At the MACE-MPA-0 (machine-learned potential) level, a neutral Li interstitial (Li_i) in ordered In0.75Ga0.25P (#160) (32-atom supercell, referenced to the pure elements) shows a ΔE_f of -0.17 eV.

At the MACE-MPA-0 (machine-learned potential) level, a neutral Ge vacancy (VGe) (site 6 of 7) in ordered Ge0.875Sn0.125 (#31) (32-atom cell, Ge-rich growth conditions) shows a ΔE_f of 1.99 eV.

According to DFT (LDA), a neutral O interstitial (O_i) in InBAs2 (#156) (36-atom supercell, referenced to the pure elements) (remark: doubtful: it includes the strain energy of another functional's geometry) has a ΔE_f of -1.91 eV.

According to PBE+D3(BJ), a neutral Sb-on-Bi antisite (SbBi) (next to 4 Se and 2 Te) in a sheet of Bi2InSbTe3Se3 (20-atom supercell, referenced to the pure elements) (remark: doubtful: it includes the strain energy of another functional's geometry) has a ΔE_f of 0.33 eV.

According to DFT (LDA), a neutral Se vacancy (site 1 of 3) in Mo2SSe3 (P3m1) (24-atom cell, from the pure elements) (remark: doubtful: it includes the strain energy of another functional's geometry) has a ΔE_f of 3.14 eV.

According to PET-OMat-S (machine-learned potential), a neutral Mg vacancy (VMg) in ordered Mg0.5Zn0.5O (#166) (28-atom supercell, referenced to the pure elements) has a ΔE_f of 6.89 eV.

According to MACE-MPA-0 (machine-learned potential), neutral interstitial Te (Te_i) in wurtzite CdTe (36-atom cell, Cd-rich growth conditions) (remark: doubtful) has a ΔE_f of 2.43 eV.

According to LAK, a neutral Si vacancy (site 1 of 2) in VSiC2 (P3m1) (32-atom cell, from the pure elements) (remark: doubtful: it includes the strain energy of another functional's geometry) has a ΔE_f of 5.89 eV.

At the r2SCAN+SOC level, a neutral S-on-W antisite (SW) in NbW2MoS8 (#187) (36-atom supercell, referenced to the pure elements) (remark: doubtful: it includes the strain energy of another functional's geometry) shows a ΔE_f of 6.52 eV.

According to DFT-PBE, a neutral Cu interstitial in CuAg7O4 (R-3m) (24-atom cell, from the pure elements) (remark: doubtful: it includes the strain energy of another functional's geometry) has a ΔE_f of 0.58 eV.

According to MACE-MPA-0 (machine-learned potential), a neutral O interstitial (O_i) in ordered Mg0.5Cd0.5S (#166) (28-atom supercell, referenced to the pure elements) has a ΔE_f of -1.04 eV.

According to PET-OMAD-S (machine-learned potential), a neutral Te vacancy (VTe) (next to 1 Cd and 3 Hg) in CdHg2Te3 (#156) (24-atom supercell, referenced to the pure elements) has a ΔE_f of 1.44 eV.

At the DFT-PBE level, neutral interstitial C (C_i) in TaC (#186) (32-atom cell, C-rich growth conditions) (remark: doubtful: it includes the strain energy of another functional's geometry) shows a ΔE_f of 2.03 eV.

According to BLYP, a neutral Cd vacancy (VCd) in rock-salt CdS (#225) (32-atom cell, Cd-rich growth conditions) (remark: doubtful: it includes the strain energy of another functional's geometry) has a ΔE_f of 2.18 eV.

At the DFT-PBE level, a neutral Zn vacancy (VZn) in ZnSiH6 (#74) (32-atom supercell, referenced to the pure elements) shows a ΔE_f of 2.72 eV.

At the SevenNet-0 (machine-learned potential) level, a neutral Ta vacancy (VTa) (site 1 of 2) in ordered K0.5Li0.5TaO3 (#5) (30-atom supercell, referenced to the pure elements) shows a ΔE_f of 15.39 eV.